DFT results

CsRuHgAs (space group P4/nmm) | DFT-r2SCAN | phonon-limited electrical resistivity at room temperature in the lowest-resistivity direction 30.58 μΩ-cm | ratio of the largest to the smallest principal resistivity 93.62 | r2SCAN electron-phonon resistivity at 77 K in the Ziman approximation 10.61 μΩ-cm | phonon-limited (1/ρ)(dρ/dT) at room temperature from r2SCAN 0.34 % per K | electron transport lifetime τtr at room temperature (Drude model, r2SCAN) 10.6 fs | unscreened plasma frequency ωp from the r²SCAN functional 3.18 eV
CsLaMgTe3 (space group Cmcm, orthorhombic), element: Cs | a learned potential, harmonic, on a structure that the potential relaxed and DFT didn't | frequency of the softest zone-centre optic mode with a machine-learning interatomic potential (negative when imaginary) 21 cm⁻¹ | highest zone-centre mode wavenumber from an ML force field neglecting LO/TO splitting 286 cm⁻¹ | lowest vibrational wavenumber among modes that double the unit cell (machine-learned force field, negative when imaginary) 7 cm⁻¹ | largest imaginary phonon frequency from a machine-learning potential (given as negative, 0 if none) 0 cm⁻¹ | phonon ω_max (MLIP) 288 cm⁻¹ | ⟨ωph⟩ (ML potential) 108 cm⁻¹
monoclinic potassium hexabromostannate(IV) | r2SCAN+rVV10 | atomic volume 32.0 Å³ per atom
TbFe2B2 (space group I4/mmm, tetragonal) | DFT-r2SCAN | atomic volume 12.0 Å³ per atom
beta-beryllium dihydroxide | TASK | calculated direct–fundamental bandgap difference (TASK) 0.00 eV
Na2P2O3S3 (space group P1, triclinic) | DFT-HSE06 | calculated VBM–CBM gap 5.27 eV
AlOBr (aluminum oxide bromide) (space group Pmmn, orthorhombic) | DFT-HSE06 | calculated VBM–CBM gap 5.51 eV
SrI2 (strontium diiodide) (space group Pbcn, orthorhombic) | r2SCAN+rVV10 | formation energy per atom -1.91 eV per atom; vs experimental value: SrI2 (Pbca): formation enthalpy -135.5 kcal/mol, or -1.959 eV/atom (298 K)
Sc2Pt2SnTe (space group P-4m2, tetragonal) | DFT-r2SCAN | electron effective mass m* 0.80 mₑ
Ni3Be3As2 (space group R-3m, rhombohedral) | DFT-r2SCAN | net spin moment 0.00 μ_B/atom
Li2CaBi2 (space group I4/mmm) | DFT-r2SCAN | calculated VBM–CBM gap 0.00 eV
CsKCO3 (space group P63/mmc) | DFT-r2SCAN | density ρ 3.64 g/cm3 | formation energy ΔEcp relative to the most competing phases -2 meV/atom | E_coh 4.84 eV per atom
beta-AgI (space group P63mc) | r2SCAN, for one domain at 0 K | magnitude of d33 along [001] 16.5 pC/N
KAgI2 (space group C2/c) | r2SCAN+rVV10 | formation energy per atom -0.95 eV per atom
CsNaAu (space group Cmcm) | r2SCAN, for the best-conducting or the mean polarisation (remark: above a zero of ε1 at 0.92 eV that is too damped to count) | ħω_p of the lowest plasmon (most conductive polarisation or polarisation average) 6.78 eV
Be2AlAsSe2 (space group Pmn21, orthorhombic) | DFT-HSE06 | calculated VBM–CBM gap 2.02 eV